monoclinic ordered Ge0.5Sn0.5SSe (#8) by vdW-DF (remark: doubtful) -> CBM effective mass 0.35 m_e
C4H8N2O4 (C2/m), +1.2% shear strain between [100] and [010] by DFT (LDA) (remark: doubtful) -> CBM effective mass 1.79 m_e
trigonal VSn2In3Ca3O14 (#150) by DFT-PBEsol (remark: doubtful) -> CBM effective mass 0.89 m_e
orthorhombic TaLaO4 (#61), +2.4% biaxial strain in the (001) plane, other dimensions held by r²SCAN+SOC -> CBM effective mass 0.89 m_e
monoclinic C14H8Se2 (#14), +2% biaxial strain in the (100) plane, other dimensions held by TASK -> CBM effective mass 2.57 m_e
trigonal SnZnCl6 (#149) by DFT-PBEsol -> CBM effective mass 0.26 m_e
Zn2HgS2Te (I-4m2), at 6 GPa by GLLB-SC -> CBM effective mass 0.12 m_e
trigonal SnGaO3 (#162), on the lattice of AlSnO3 by r²SCAN+D3(BJ) -> CBM effective mass 0.30 m_e
orthorhombic ScHSSe (#36) by MN15-L -> CBM effective mass 0.91 m_e
monoclinic ZrO2 (#14), +4.5% shear strain between [100] and [010] by DFT-PBEsol (remark: doubtful) -> CBM effective mass 1.46 m_e
monoclinic Ga2MgSe2S2 (#5), on the lattice of MgAl2Se2S2 by mTASK -> CBM effective mass 0.27 m_e
SnWO5 (C2), +3% uniaxial strain along [010], other dimensions held by MS2 -> CBM effective mass 1.50 m_e
rhombohedral ordered Cs0.25Rb0.75GdS2 (#166) by DFT-r2SCAN -> CBM effective mass 0.53 m_e
C16H4Cl4N4 (P-1) by r²SCAN+D3(BJ) (remark: doubtful) -> CBM effective mass 4.15 m_e
calcite-type FeBO3 (R-3c), -2% uniaxial strain along [0001] by DFT-r2SCAN (remark: doubtful) -> CBM effective mass 3.81 m_e
rhombohedral BeK4AsP (#160) by DFT-r2SCAN -> CBM effective mass 0.31 m_e
hexagonal MgHCl (#194), +0.75% biaxial strain in the (11-20) plane by DFT-PBEsol -> CBM effective mass 0.41 m_e
monoclinic ordered KI1.5Br0.5 (#12) by PBEsol+D3(BJ) -> CBM effective mass 0.56 m_e
trigonal SnHfS2Se2 (#164) by r²SCAN+rVV10 -> CBM effective mass 0.42 m_e
rhombohedral CdLi4P2 (#166) by DFT-r2SCAN -> CBM effective mass 0.50 m_e
monoclinic Y2C3N6 (#12) by DFT-PBEsol -> CBM effective mass 0.78 m_e
ScKSnS4 (Imma) by HISS -> CBM effective mass 0.32 m_e
monoclinic C6H6INO (#4), at 1 GPa by GAM (remark: doubtful) -> CBM effective mass 4.73 m_e
rhombohedral V2Sr3O8 (#166) by DFT-r2SCAN -> CBM effective mass 2.21 m_e